formula, system, method, remark, result
C interstitial near the SiO2/4H-SiC(1-100) interface, "3.9 Å into the 4H-SiC from interface 1, bonded to 1 C + 2 Si at charge +2, bonded to 1 C + 3 Si at charge -2", TASK, one site in one model; the same calculation in HSE06 missed its lab check, "Hubbard U of the defect level, U_eff, with q = +1 as the middle charge state 0.58 eV; Hubbard U of the defect level, U_eff, with q = 0 as the middle charge state 0.88 eV; Hubbard U of the defect level, U_eff, with q = -1 as the middle charge state 0.47 eV"
one N atom replacing one O atom in a-InGaZnO4 cooled at a rate of 270 K ps⁻¹, "original local environment of the O site: 1 Ga at 1.84 Å, 2 Zn at 1.98 and 2.15 Å, 1 In at 2.20 Å", HSE06 (relaxed in HSE06), "a learned potential made the glass; not checked against measurements, and a related check on crystals missed; one site in one model", effective correlation energy U_eff 0.27 eV